Computed values

| compound | space group | measured | method | E_f [eV/atom] |
|---|---|---|---|---|
| ZnTeO3 | No. 61 | formation enthalpy -717.4 kJ/mol (crystalline) | r2SCAN+rVV10 | -1.37 |
| Ca4RhV3O12 | P-1 | - | r2SCAN+U | -2.73 |
| HfZr3N4 | P3m1 | - | DFT (r2SCAN) | -1.81 |
| Li2CuSi2 | No. 141 | - | DFT (r2SCAN) | 0.03 |